Calculated properties

Crystal & Symmetry & Case & Functional & Remark & Surface energy [J/m²] \\
\hline
TiTa$_{2}$WN$_{4}$ & No. 156 & (11$\bar{2}$0) facet, 4.3 Å thin film & HSE06 & doubtful: it includes the strain energy of another functional's geometry & 3.28 \\
Co$_{4}$Ni$_{5}$ & No. 139 & (001) facet, 5.2 Å thin film & HISS & doubtful: it includes the strain energy of another functional's geometry & 0.97 \\
FeAuZn & No. 129 & (001) facet, 9.5 Å thin film & r²SCAN & - & 1.02 \\
Cs2TcBr6 & Fm-3m & (110) surface, 14.8 Å film & PBEsol & - & 0.11 \\
Sr2ZnPAs & P21/m & (100) surface, 14.1 Å film & HSE06 & - & 0.39 \\
Ba$_{2}$HgAsBi & No. 36 & (100) facet, 9.5 Å thin film & vdW-DF3-opt2 & doubtful: it includes the strain energy of another functional's geometry & 0.68 \\
MgScGa & P63/mmc & (10-10) surface, 12.3 Å film & PBEsol & - & 1.70 \\
MgAuIn & No. 216 & (110) facet, 6.8 Å thin film & r2SCAN+SOC & - & 0.92 \\
La$_{4}$N$_{2}$O & No. 166 & (11$\bar{2}$0) facet, 9.1 Å thin film & vdW-DF3-opt2 & doubtful: it includes the strain energy of another functional's geometry & 1.08 \\
FePtCu$_{2}$ & No. 99 & (110) facet, 9.5 Å thin film & r²SCAN & doubtful: it includes the strain energy of another functional's geometry & 1.91 \\
plutonium (Pu) & No. 70 & (001) facet, 10.5 Å thin film & HSE06 & doubtful: it includes the strain energy of another functional's geometry & 2.33 \\
potassium hexafluoroosmate(V) (KOsF$_{6}$) & No. 148 & (11$\bar{2}$0) facet, 11.3 Å thin film & SevenNet-l3i5 (machine-learned potential) & - & 0.14 \\